Simulation summary

r²SCAN gives tetragonal MnCrYSi2 [I-4m2, No. 119] a mean Bader charge (Y) of 1.69 e, a mean Bader charge (Cr) of 0.46 e, a mean Bader charge (Mn) of 0.26 e and a mean Bader charge (Si) of -1.21 e.
r²SCAN predicts that monoclinic SrB2S4 [P21/c, No. 14] has a mean Bader charge (Sr) of 1.59 e, a mean Bader charge (B) of 1.65 e and a mean Bader charge (S) of -1.22 e.
r2SCAN+rVV10 predicts that monoclinic Tl6I5F [C2/m, No. 12] has a mean Bader charge (Tl) of 0.61 e, a mean Bader charge (I) of -0.57 e and a mean Bader charge (F) of -0.83 e.
r²SCAN gives cubic RhAg4F7 [F-43m, No. 216] a mean Bader charge (Ag) of 0.77 e, a mean Bader charge (Rh) of 1.69 e and a mean Bader charge (F) of -0.68 e.